Computed values

GaN, W(Ga) defect, charge +1, spin 1, about C3v symmetry, nucleus: Ga with 4 N at 1.94 to 1.98 Å, 3.28 Å from the atom with the most spin, mean of 3 alike by HSE (remark: the isotropic part lacks core polarization) → ⁶⁹Ga A-tensor eigenvalue of least magnitude 40.3 MHz, ⁶⁹Ga A-tensor eigenvalue of intermediate magnitude 40.6 MHz, ⁶⁹Ga principal hyperfine coupling constant (largest in magnitude) 47.6 MHz
beta-Ga2O3, (Ca(Ga) + Be(Ga)) complex, charge -1, spin 1/2, on the Ga site with 4 O at a mean 1.84 Å and the Ga site with 6 O at a mean 2.00 Å, about C1 symmetry, nucleus: Ga with 6 O at 1.92 to 2.08 Å, 4.0 Å from the atom with the most spin by HSE (remark: the isotropic part lacks core polarization) → ⁶⁹Ga A-tensor eigenvalue of least magnitude -9.30 MHz, ⁶⁹Ga A-tensor eigenvalue of intermediate magnitude -11.1 MHz, ⁶⁹Ga principal hyperfine coupling constant (largest in magnitude) -11.6 MHz